DFT results

With EAM (force field), we obtain for a (001)-oriented surface of Pd-Ni compound Pd<sub>3</sub>Ni (space group C2/c) (d<sub>slab</sub> = 8.8 Å) an E<sub>surf</sub> of 1.5 J m-2.
Calculations on the neutral Ti vacancy (VTi) in 1T-titanium disulfide (calculated in a cell of 27 atoms) with DFT-r2SCAN (remark: doubtful: the average over energy may be far from the value at the Fermi level itself, and can even change the other way) yield an electronic density of states near the Fermi level (within about 0.4 eV) of 0.067 states/eV per atom.
With DFT-PBE, we obtain for a (111)-oriented surface of ruthenium (Ru) (space group Fm-3m) (d<sub>slab</sub> = 4.4 Å) an electronic density of states near the Fermi level (within about 0.2 eV) of 1.450 states/eV per atom.
Calculations on In<sub>2</sub>AlN<sub>3</sub> (indium aluminum nitride) (space group Cmc2<sub>1</sub>) with DFT-PBE yield a lattice constant a of 10.29 Å, a b of 5.924 Å, a c lattice constant of 5.500 Å, a theoretical density of 5.914 g/cm3, a nearest-neighbor distance averaged over all atoms of 1.998 Å and a shortest interatomic distance of 1.905 Å.
Calculations on N substituting for C in Si4CGe3 (space group P1) (1 in 4) with DFT (LDA) yield a substitution energy of -2.1 eV.
With DFT-PBEsol, we obtain for the neutral point defect Bi_i in Cs2NaBiF6 (space group P4/mmm) (30 atoms/cell) a displacement d<sub>max</sub> of the most displaced host atom of 0.581 Å.
Calculations on a two-dimensional crystal of IMoP (space group P6<sub>3</sub>mc) (thickness 1 layer) with PBE+D3(BJ) yield a ΔH<sub>f</sub> of 0.1 eV/atom.
Calculations on CN<sub>4</sub>Si<sub>2</sub>(100) (space group Aea2) (d<sub>slab</sub> = 13.8 Å) with DFT-PBEsol yield an electron affinity of 2.9 eV.
Experimentally, MoS2 (P63/mmc) has an electron affinity of 4 eV. With DFT (LDA), we obtain for a two-dimensional crystal of rhombohedral molybdenum disulfide (thickness 1 layer) an electron affinity of 4.6 eV.
With DFT-PBE, we obtain for a (010) slab of Ti-Al compound TiAl<sub>2</sub> (thickness ≈ 12 Å, Ir substituted for the outermost Al) a work function Φ of 3.5 eV.
Calculations on HgZn<sub>5</sub>Te<sub>6</sub> (mercury zinc telluride) (space group Cm) with SevenNet-0 (machine-learned potential) (remark: without LO-TO splitting) yield a highest-frequency Γ mode without LO–TO splitting of 164 1/cm.
Calculations on a two-dimensional crystal of cadmium chloride (CdCl<sub>2</sub>) (space group R-3m) (thickness 1 layer) with DFT (LDA) yield a cleavage energy of 0.1 J m-2.
Calculations on the neutral Mg vacancy (VMg) (site 1 of 6) in Mg-Ag compound MgAg (space group P3m1) (calculated in a cell of 48 atoms) with DFT-PBE (remark: doubtful) yield an electronic density of states near the Fermi level (within about 0.4 eV) of 0.288 states/eV per atom.
Calculations on a (10-10)-oriented surface of VMoN<sub>2</sub> (vanadium molybdenum nitride) (space group P-3m1) (d<sub>slab</sub> = 4.8 Å) with DFT-r2SCAN yield a nearest-neighbor distance averaged over all atoms of 2.021 Å, a slab thickness between the outermost nuclei of 3.692 Å and a shortest interatomic distance of 1.968 Å.
With MACE-MPA-0+D3(BJ) (machine-learned potential), we obtain for a substitutional Cd impurity at the Na site (CdNa) (3-fold site) in anticotunnite sodium sulfide (sublattice concentration 1/16) a substitution energy of 1.8 eV.
With MACE-MPA-0 (machine-learned potential), we obtain for Zr2PtNiSn2 (space group R3m) a bulk modulus B of 134 GPa.